DFT results

When an O atom (bonded to 4 Zn at 1.94 to 2.06 Å) in indium zinc oxide (amorphous, 1 In per 5 Zn) (defect-free, quenched sample 4) is calculated with r²SCAN with semicore states (remark: such values missed their lab check; a learned potential made the glass), the ¹⁷O quadrupolar coupling constant C_Q is -1.62 MHz.
We ran PBEsol ΔSCF on r²SCAN+rVV10 geometries on a B atom (in BCl2; bonded to 2 Cl, and to O of the surface) of the adsorbed product of the step BCl3 → BCl2* + Cl* on bare (0001) surface of α-Al₂O₃ (coverage 0.73 per nm²) (remark: not checked against measurements; the product may have lower forms; less sure, as electrons probably drifted into a level that the hole pulls down) and found that its B 1s CLS relative to B coordinated to 3 Cl in an isolated BCl₃ molecule is -0.43 eV.
We ran rev-vdW-DF2 on the reaction Ni(iPr-dad)2* → Ni(CH3CH(CH3)NCHCHNC(CH3)CH3)(iPr-dad)* + H* on Al/Ni-terminated NiAl(110) precovered with 7.3 CH3 per nm² (1.64 nm² cell, iPr-dad: 1,4-diisopropyl-1,4-diazabutadiene) (remark: this method missed its lab check on clean surfaces' barriers; the barrier may be too high, as the path starts above the reactants' lowest state) and found that its activation energy from the adsorbed reactant is 1.25 eV, its E_TS − E(gas-phase reactant) is 0.50 eV and its difference in gas-referenced transition-state energy between the covered and clean surfaces (covered − clean) is 1.04 eV.
When vacancy-assisted Rh migration in titanium nitride (Fm3̄m) (on N's site, paired with a vacancy of N) is calculated with PBEsol on r²SCAN geometries (remark: not checked against measurements; activation energies built on it missed their lab check), the E_m (3D) is 3.36 eV and the energy of the highest solute–vacancy exchange transition state above the lowest-energy solute–vacancy pair is 1.15 eV.
We ran DFT-PBEsol on the band of the in-plane vibration of H bonded to three Mo (the lower in wavenumber of 2 such; one mode per cell) at the reacting site after the step N2H4 → NHNH2* + H* (N2H4 dissociates at a bond to H) on bare (110)-oriented Mo (1.1 nm² cell) (remark: such values missed their lab check in r2SCAN+rVV10; the product may have lower forms) and found that its harmonic normal-mode frequency is 800 1/cm.
When an O atom (bonded to 4 In at 2.14 to 2.34 Å) in amorphous In-Zn oxide (In:Zn = 2:1) (defect-free, quenched sample 5) is calculated with LAK on r²SCAN geometries (remark: such values missed their lab check; a learned potential made the glass), the ¹⁷O quadrupolar coupling constant C_Q is 2.37 MHz.
We ran hybrid DFT (HSE06) on an Al antisite on the N site (Al_N) in wurtzite aluminum nitride (net spin 3 μB at charge +1 and 2 μB at charge 0) (remark: such values missed their lab check) and found that its photoluminescence linewidth at 0 K for recombination of a valence-band hole with the defect in charge state 0 is 0.49 eV.
When a Ga atom (with a share of the trapped electrons; neighbours O at 1.88, 1.88 and 1.95 Å; nearest metal Ga at 2.50 Å; 1.79 Å from the defect) at an O vacancy with one H 2.3 Å away (charge -1; as H on metal; the missing O was bonded to 2 Ga and 1 Zn; the metals nearest to the vacant site are Ga at 1.6 Å, Ga at 1.8 Å, Zn at 2.5 Å, Zn at 2.9 Å and Zn at 3.3 Å) in gallium zinc oxide (amorphous, 1 Ga per 5 Zn) is calculated with DFT (r2SCAN) (remark: a learned potential made the glass; metals trap two of the electrons, and in HSE06 such forms are almost never as stable as charge +1), the change in s-orbital occupation in the atomic sphere relative to the same atom in the defect-free structure is 0.09.
We ran HSE06 ΔSCF on r²SCAN+rVV10 geometries on an N atom (in NH; bonded to H, and to N of the surface; accepting an H bond from N) of reacted atomic N (turned into NH (with H from the slab, on N)) on β-Si₃N₄ (0001) with surface densities of 6.0 nm⁻² for NH₂ and 6.0 nm⁻² for NH (coverage 0.67 per nm²) (remark: its lab check passed, but had no case like this; other products may be lower; less sure, as electrons probably drifted into a level that the hole pulls down; about the mean of a spin-split line) and found that its E_B(N 1s) (adsorbate-free surface E_vac = 0, calibrated to one experimental line) is 402.74 eV and its E_B(N 1s) − E_B(substrate N 1s) is 2.31 eV.
When the reaction Al(hfac)(CH3)* → Al(hfac)* + CH3* on Al/Cu-terminated θ-CuAl2(101) (hfac: hexafluoroacetylacetonate) is calculated with harmonic transition-state theory on r²SCAN+rVV10//rev-vdW-DF2 (remark: the same calculation in rev-vdW-DF2 missed its lab check on barriers), the log10 k_fwd (s⁻¹) at 200 °C is 4.6, the log10 k_fwd (s⁻¹) at 300 °C is 6.0, the log10 k_fwd (s⁻¹) at 400 °C is 7.0 and the log10 k_b (s⁻¹ per site, unit coverages) at 300 °C is 9.4.
We ran r²SCAN with half a core hole on an O atom (neighbours Ga at 1.84 Å (which has 4 O), Ga at 1.91 Å (5 O), Ga at 2.03 Å (5 O)) in gallium zinc oxide (amorphous, 5 Ga per 1 Zn) (defect-free, quenched sample 4, 1 eV broadening, energy scale calibrated to ZnO's measured peak) (remark: not checked against measurements; a learned potential made the glass) and found that its O K-edge absorption cross section at the 1st of 2 peaks is 1.56 Mb and its peak absorption cross section at the oxygen K edge (2nd peak out of 2) is 0.74 Mb.
We ran PBEsol ΔSCF on r²SCAN+rVV10 geometries on a Si atom (in SiH2; bonded to 2 H, and to 2 O of the surface) of the adsorbed product of the step SiH3* → SiH2* + H* (earlier: SiH3(NiPr2) dissociates at its bond to NiPr2) on bare wurtzite ZnO(10-10) (coverage 0.75 per nm²) (remark: not checked against measurements; the product may have lower forms) and found that its Si 2p3/2 core-level shift with respect to gaseous SiH₃(NiPr₂) (its Si bound to 3 H and N) is 0.00 eV.
We ran DD-PBE0 on HSE06 geometries on the H-Be pair (Hᵢ–Be_Ga) in monoclinic gallium oxide (charge +1, spin 1/2, on the Ga site with 4 O at a mean 1.84 Å, about C1 symmetry, nucleus: Ga with 6 O at 1.91 to 2.11 Å, 2.11 Å from the atom with the most spin) (remark: the isotropic part lacks core polarization) and found that its isotropic hf interaction constant a of ⁶⁹Ga is -33.9 MHz and its axial hyperfine coupling constant b of ⁶⁹Ga (with A∥ = a + 2b) is -0.38 MHz.
We ran PBE0-D3(BJ)//ωB97X-D3(BJ) on the gas-phase dissociative ionization e⁻ + SbCl2(NEt2) → SbCl2 + NEt2⁺ (rearranged) + 2 e⁻ (remark: not checked against measurements) and found that its E_th (thermochemical, 0 K) is 7.45 eV.
We ran HSE06 on r²SCAN geometries on an O atom (bonded to 2 Ga; to 3 Ga without the defect; 2.46 Å from the defect) at an O vacancy holding one H (charge -1; as H on metal; the missing O was bonded to 3 Ga; nearest metals Ga at 1.7 Å, Ga at 1.8 Å, Ga at 2.2 Å, In at 3.2 Å and Ga at 3.4 Å) in amorphous In-Ga oxide (In:Ga = 1:5) (remark: such values missed their lab check; a learned potential made the glass; metals trap two of the electrons, and in HSE06 such forms are almost never as stable as charge +1) and found that its ¹⁷O quadrupolar coupling constant C_Q is -5.10 MHz.
We ran optB88-vdW//rev-vdW-DF2 on Mo(PF3) adsorbed on Mo/Si-terminated tetragonal MoSi2(110) (remark: the same calculation in rev-vdW-DF2 missed its lab check; a ligand is bound by another atom than usual) and found that its formation energy ΔE_f with respect to solid molybdenum and gaseous HF, PH₃ and H₂ is -1.52 eV.